| Crystal | Symmetry | System | Functional | Remark | Result |
|---|---|---|---|---|---|
| Ti2Pd2In (100) | P4/mbm, tetragonal | 7.4 Å film | DFT (LDA) | - | electronic DOS in a window of about ±0.2 eV centered on the Fermi energy 1.242 states/eV per atom |
| MnNiSn (110) | F-43m, cubic | 6.1 Å film | DFT-r2SCAN | - | electronic DOS in a window of about ±0.2 eV centered on the Fermi energy 0.477 states/eV per atom; largest local spin magnetic moment μ_spin 4.167 Bohr magnetons |
| Heusler YCu2In | Fm-3m | (110) surface, 6.9 Å film | DFT-HSE06 | - | electronic DOS in a window of about ±0.2 eV centered on the Fermi energy 0.444 states/eV per atom |
| ScRhCoSi2 (100) | I-4m2, tetragonal | 3.8 Å film | DFT-r2SCAN | - | electronic DOS in a window of about ±0.2 eV centered on the Fermi energy 0.765 states/eV per atom |
| Ca5LaN4 | C2/m | - | DFT-r2SCAN | - | electronic DOS in a window of about ±0.2 eV centered on the Fermi energy 0.211 states/eV per atom |
| α-RhBi2 (010) | - | 10.2 Å film | DFT-r2SCAN | - | electronic DOS in a window of about ±0.2 eV centered on the Fermi energy 0.430 states/eV per atom |
| Ca2Pd2Bi | P4/mbm, tetragonal | - | optB86b-vdW | - | electronic DOS in a window of about ±0.2 eV centered on the Fermi energy 0.425 states/eV per atom |
| VSn (001) | I4/mmm, tetragonal | 7.4 Å film | DFT-HSE06 | doubtful | electronic DOS in a window of about ±0.2 eV centered on the Fermi energy 0.543 states/eV per atom |
| Nb2Te (110) | C2/m, monoclinic | 10.2 Å film | DFT-HSE06 | - | electronic DOS in a window of about ±0.2 eV centered on the Fermi energy 0.363 states/eV per atom |
| Sr3PdSn3Bi2 (10-10) | P-62m, hexagonal | 14.1 Å film | r2SCAN+SOC | - | electronic DOS in a window of about ±0.2 eV centered on the Fermi energy 0.296 states/eV per atom |
| SnSeTe | C2/m, monoclinic | - | DFT-PBEsol | - | electronic DOS in a window of about ±0.2 eV centered on the Fermi energy 0.442 states/eV per atom |
| RbAgInCl6 | C2, monoclinic | - | MS0 | - | electronic DOS in a window of about ±0.2 eV centered on the Fermi energy 0.607 states/eV per atom |
| Ta2RuCoSi2 | R-3m, rhombohedral | - | DFT-r2SCAN | - | electronic DOS in a window of about ±0.2 eV centered on the Fermi energy 0.804 states/eV per atom |
| AuAsTe (100) | P-1, triclinic | 11.8 Å film | DFT-PBEsol | - | electronic DOS in a window of about ±0.2 eV centered on the Fermi energy 0.377 states/eV per atom |
| Ti5WMn4 (110) | P4/mmm, tetragonal | 8.4 Å film | DFT-PBEsol | - | electronic DOS in a window of about ±0.2 eV centered on the Fermi energy 1.158 states/eV per atom; spin polarization near EF -23.69 %; largest local spin magnetic moment μ_spin 1.929 Bohr magnetons |
| Mn4Co3Ni (110) | P4/mmm, tetragonal | 10.0 Å film | DFT-HSE06 | - | electronic DOS in a window of about ±0.2 eV centered on the Fermi energy 0.402 states/eV per atom; spin polarization near EF -35.88 %; largest local spin magnetic moment μ_spin 3.996 Bohr magnetons |